## Ti2Co3Zn (P4/mmm)
r2SCAN meta-GGA results
remark: metallic, and in good metals electrons carry most of the heat
bulk/shear modulus ratio: 1.80
speed of sound (longitudinal): 6.11 km/s
transverse acoustic velocity: 3.45 km/s
average sound velocity: 3.84 km/s
T$_D$: 489 K
amorphous limit of the lattice thermal conductivity: 1.3 W m-1 K-1

## TaRu6In5 (Cmmm)
r2SCAN meta-GGA results
remark: metallic, and in good metals electrons carry most of the heat
bulk/shear modulus ratio: 2.07
speed of sound (longitudinal): 5.26 km/s
transverse acoustic velocity: 2.85 km/s
average sound velocity: 3.18 km/s
T$_D$: 374 K
amorphous limit of the lattice thermal conductivity: 0.95 W m-1 K-1

## Pd$_2$Ca$_6$N (P2$_1$/c, monoclinic)
r2SCAN meta-GGA results
remark: metallic, and in good metals electrons carry most of the heat
bulk/shear modulus ratio: 2.15
speed of sound (longitudinal): 4.30 km/s
transverse acoustic velocity: 2.30 km/s
average sound velocity: 2.57 km/s
T$_D$: 257 K
amorphous limit of the lattice thermal conductivity: 0.56 W m-1 K-1

## Lu$_4$Sr$_3$O$_9$ (R3, rhombohedral)
r2SCAN meta-GGA results
bulk/shear modulus ratio: 2.22
speed of sound (longitudinal): 5.21 km/s
transverse acoustic velocity: 2.77 km/s
average sound velocity: 3.09 km/s
T$_D$: 371 K
amorphous limit of the lattice thermal conductivity: 0.97 W m-1 K-1

## AgTi$_3$ (P4/nmm, tetragonal)
r2SCAN meta-GGA results
remark: metallic, and in good metals electrons carry most of the heat
bulk/shear modulus ratio: 2.83
speed of sound (longitudinal): 5.21 km/s
transverse acoustic velocity: 2.55 km/s
average sound velocity: 2.87 km/s
T$_D$: 330 K
amorphous limit of the lattice thermal conductivity: 0.86 W m-1 K-1

## Zn$_3$Mg (R$\bar{3}$m, rhombohedral)
r2SCAN meta-GGA results
remark: metallic, and in good metals electrons carry most of the heat
bulk/shear modulus ratio: 2.13
speed of sound (longitudinal): 4.69 km/s
transverse acoustic velocity: 2.52 km/s
average sound velocity: 2.81 km/s
T$_D$: 333 K
amorphous limit of the lattice thermal conductivity: 0.86 W m-1 K-1

## Pt$_3$TiCa$_2$Si$_4$ (P$\bar{4}$m2, tetragonal)
r2SCAN meta-GGA results
remark: metallic, and in good metals electrons carry most of the heat
bulk/shear modulus ratio: 2.79
speed of sound (longitudinal): 4.91 km/s
transverse acoustic velocity: 2.42 km/s
average sound velocity: 2.72 km/s
T$_D$: 310 K
amorphous limit of the lattice thermal conductivity: 0.80 W m-1 K-1

## Mg$_2$Ho (P6$_3$/mmc, hexagonal)
r2SCAN meta-GGA results
remark: metallic, and in good metals electrons carry most of the heat
bulk/shear modulus ratio: 1.74
speed of sound (longitudinal): 4.17 km/s
transverse acoustic velocity: 2.38 km/s
average sound velocity: 2.65 km/s
T$_D$: 268 K
amorphous limit of the lattice thermal conductivity: 0.57 W m-1 K-1